With r2SCAN meta-GGA, we obtain for an O atom (bonded to 2 In and 1 Zn at 1.98 to 2.16 Å) in amorphous In-Zn oxide (In:Zn = 1:1) (defect-free, quenched sample 2) (remark: such values missed their lab check; a learned potential made the glass) a ¹⁷O QCC (C_Q) of 3.82 MHz and an electric field gradient asymmetry parameter of 0.62.
Calculations on an O atom (bonded to 2 In and 1 Zn; 3.65 Å from the defect) at an O vacancy holding two H (charge 0; as two H on metals; the missing O was bonded to 1 In, 1 Ga and 1 Zn; nearest metals Zn at 2.6 Å, In at 2.6 Å, Ga at 2.7 Å, Zn at 2.9 Å and Zn at 3.2 Å) in underdense amorphous InGaZnO<sub>4</sub> of density 5.53 g/cm³ with LAK on r2SCAN geometries (remark: such values missed their lab check; a learned potential made the glass) yield a ¹⁷O QCC (C_Q) of 1.51 MHz.
Calculations on an O atom (bonded to 2 In and 1 Ga at 1.81 to 2.07 Å) in In-Ga-O in the amorphous phase (In:Ga at. ratio 3:1) (quenched structure 3, no defects) with r2SCAN meta-GGA (remark: such values missed their lab check; a learned potential made the glass) yield a ¹⁷O QCC (C_Q) of 6.28 MHz and an electric field gradient asymmetry parameter of 0.07.
With r2SCAN meta-GGA, we obtain for an O atom (bonded to 3 Ga at 1.86 to 1.88 Å) in Ga-Zn-O in the amorphous phase (Ga:Zn at. ratio 5:1) (quenched structure 1, no defects) (remark: such values missed their lab check; a learned potential made the glass) a ¹⁷O QCC (C_Q) of 5.49 MHz and an electric field gradient asymmetry parameter of 0.55.
With HSE06 on r2SCAN geometries, we obtain for an O atom (bonded to 1 In, 1 Ga and 1 Zn; to 1 In, 1 Ga and 2 Zn without the defect; 2.93 Å from the defect) at an O vacancy holding one H (charge +1; as H on metal; the missing O was bonded to 3 Ga; nearest metals Ga at 1.8 Å, Ga at 2.0 Å, Ga at 2.1 Å, Ga at 2.8 Å and Ga at 3.4 Å) in amorphous In-Ga-Zn oxide (In:Ga:Zn = 1:4:1) (remark: such values missed their lab check; a learned potential made the glass) a ¹⁷O QCC (C_Q) of 5.63 MHz.
With r2SCAN meta-GGA, we obtain for an O atom (bonded to 3 Ga at 1.82 to 1.98 Å) (the lower in coupling of 2 such) in amorphous-phase Ga<sub>2</sub>O<sub>3</sub> (quenched structure 4, no defects) (remark: such values missed their lab check; a learned potential made the glass) a ¹⁷O QCC (C_Q) of -5.81 MHz and an electric field gradient asymmetry parameter of 0.57.
With r2SCAN meta-GGA, we obtain for an O atom (neighbours Zn at 1.94 Å (which has 4 O), In at 2.16 Å (7 O), In at 2.20 Å (6 O), In at 2.20 Å (7 O); 3.12 Å from the defect) at an O vacancy holding one H (charge +1; as H on metal; the missing O was bonded to 2 In, 1 Ga and 1 Zn; nearest metals Zn at 1.8 Å, In at 2.0 Å, In at 2.1 Å, Ga at 2.8 Å and Ga at 3.5 Å) in amorphous phase of In-Ga-Zn-O with 3:1:2 cation stoichiometry (remark: such values missed their lab check; a learned potential made the glass) a ¹⁷O QCC (C_Q) of 1.23 MHz and an electric field gradient asymmetry parameter of 0.46.
Calculations on an O atom (bonded to 1 In, 1 Ga and 2 Zn; 2.79 Å from the defect) at an O vacancy holding two H (charge 0; as two H on metals; the missing O was bonded to 1 In, 1 Ga and 2 Zn; nearest metals Ga at 1.9 Å, Zn at 2.1 Å, Zn at 2.1 Å, In at 2.4 Å and Zn at 3.3 Å) in amorphous phase of In-Ga-Zn-O with 2:1:3 cation stoichiometry with LAK on r2SCAN geometries (remark: such values missed their lab check; a learned potential made the glass) yield a ¹⁷O QCC (C_Q) of -3.96 MHz.
With HSE06 on r2SCAN geometries, we obtain for an O atom (bonded to 2 Ga and 1 Zn; 3.44 Å from the defect) at interstitial H (charge -1; as H on metal; nearest metals Zn at 1.6 Å, Ga at 2.2 Å, Ga at 2.4 Å, Ga at 2.9 Å and Ga at 3.0 Å) in Ga-Zn-O in the amorphous phase (Ga:Zn at. ratio 1:1) (remark: such values missed their lab check; a learned potential made the glass; usually not the lowest form at this charge) a ¹⁷O QCC (C_Q) of 4.91 MHz.
With r2SCAN meta-GGA, we obtain for an O atom (bonded to 1 In and 2 Zn; 2.83 Å from the defect) at an O vacancy holding two H (charge 0; as two H on metals; the missing O was bonded to 1 Ga and 3 Zn; nearest metals Zn at 1.7 Å, Zn at 1.9 Å, Zn at 1.9 Å, Ga at 2.4 Å and In at 3.5 Å) in amorphous phase of In-Ga-Zn-O with 1:2:1 cation stoichiometry (remark: such values missed their lab check; a learned potential made the glass; includes a lasting rearrangement of the glass) a ¹⁷O QCC (C_Q) of 3.86 MHz and an electric field gradient asymmetry parameter of 0.43.
With HSE06 on r2SCAN geometries, we obtain for an O atom (bonded to 2 Ga and 1 Zn; 3.20 Å from the defect) at an O vacancy holding one H (charge -1; as H on metal; the missing O was bonded to 1 In, 1 Ga and 1 Zn; nearest metals Zn at 1.8 Å, In at 2.3 Å, Ga at 2.8 Å, Zn at 3.2 Å and Ga at 3.5 Å) in amorphous phase of In-Ga-Zn-O with 1:3:2 cation stoichiometry (remark: such values missed their lab check; a learned potential made the glass; metals trap two of the electrons, and in HSE06 such forms are almost never as stable as charge +1; includes a lasting rearrangement of the glass) a ¹⁷O QCC (C_Q) of 5.56 MHz.
Calculations on an O atom (bonded to 1 In and 2 Zn; 3.81 Å from the defect) at an O vacancy holding one H (charge +1; as H on metal; the missing O was bonded to 2 In and 2 Zn; nearest metals Zn at 1.8 Å, Zn at 1.9 Å, In at 2.0 Å, In at 2.6 Å and In at 3.7 Å) in amorphous In-Ga-Zn oxide (In:Ga:Zn = 4:2:3) with LAK on r2SCAN geometries (remark: such values missed their lab check; a learned potential made the glass) yield a ¹⁷O QCC (C_Q) of 4.55 MHz.